Computed values

| crystal | case | functional | O-H bond length in the transition state (breaking bond) [Å] | abs(ν_imag) at the TS, rigid slab [1/cm] | q_ads(TS), net Bader charge [e] | zero-point vibrational energy correction to the forward reaction barrier [eV] |
|---|---|---|---|---|---|---|
| elementary step CH₃CH₂OH* ⟶ CH₃CH₂O* + H* on a Ru(0001) surface precovered with trimethylenemethane, C(CH2)3, at 2.9 nm⁻² | 1.02 nm² cell, tmm: trimethylenemethane | rev-vdW-DF2 | 1.33 | 1159 | -0.34 | -0.21 |